According to PET-OMat-S (machine-learned potential), rhombohedral Ru3RhCo3 (R3m, #160) has a Voigt–Reuss–Hill shear modulus of 131.5 GPa, a Young's modulus E in the Hill approximation of 330.1 GPa, a stiffness matrix element C11 of 440.3 GPa, a stiffness matrix element C12 of 147.8 GPa, a stiffness matrix element C13 of 104.1 GPa and a stiffness matrix element C33 of 431.8 GPa. According to HSE06+D3, a sheet of HfNAt (Pmmn) (2 layers) has a me* of 0.26 m_e. At the HSE06 level, BaSrSi (F-43m) shows a cell parameter a of 7.838 Å, a theoretical density of 3.491 g/cm^3, an average distance from each atom to its closest neighbor of 3.394 Å and an average distance from Si to its 8 nearest neighbors of 3.394 Å. According to PBEsol, half-Heusler TiNiGe (remark: without LO-TO splitting) has a highest Γ-point phonon frequency of 289 cm⁻¹. According to HSE12+SOC, the tetragonal YBiV2O8 (100) surface (I-4m2, #119) (slab thickness = 3.6 Å) has an ionization potential (IP) of 8.1 eV. According to HSE06, a neutral vacant Se site (site 2 of 3) in monoclinic Pb4Se3Te (C2/m, #12) (32 atoms per supercell) has a calculated max. energy gap near EF of 0.480 eV and a calculated E_LUMO − E_HOMO of 0.480 eV. According to HSE06, monoclinic Cu3AgSb4S8 (Pm, #6) has a formation energy from the elements of -0.3 eV per atom. According to HSE06, orthorhombic Zr2Ti2Fe2As3 (Amm2, #38) has a calculated E_gap of 0.0 eV. According to r²SCAN+rVV10, a neutral vacant Zn site (site 2 of 6) in monoclinic BePbZn6S8 (Cm, #8) (32-atom simulation cell, with respect to the elemental phases) has an E_f of 3.5 eV. According to r2SCAN, monoclinic Cd5HgS3Te2Se (Cm, #8) has a theoretical density of 5.665 g/cm^3, an average distance from each atom to its closest neighbor of 2.613 Å, a cell parameter a of 16.10 Å, a lattice parameter b of 4.367 Å, a unit cell dimension c of 10.32 Å and a conventional unit cell angle β of 105.6 degrees. At the SCAN+rVV10 level, the monoclinic IrSb2 (010) surface (P21/c, #14) (slab thickness = 9.8 Å) shows a vacuum work function of 4.9 eV. At the r²SCAN+D3(BJ)-ATM level, a neutral native As interstitial in monoclinic In4GaAs3Sb2 (Cm, #8) (30-atom simulation cell, with respect to the elemental phases) (remark: doubtful: it includes the strain energy of another functional's geometry) shows an E_f of 2.6 eV.